| Compound | Case | Theory | Remark | Quadrupole coupling C_Q of ¹⁷O [MHz] |
|---|---|---|---|---|
| amorphous InGaZnO4 of low density (5.53 g/cm³) | O atom (bonded to 1 Ga and 2 Zn at 1.84 to 1.96 Å), defect-free, quenched sample 1 | HSE06 on r²SCAN geometries | such values missed their lab check; a learned potential made the glass | 4.40 |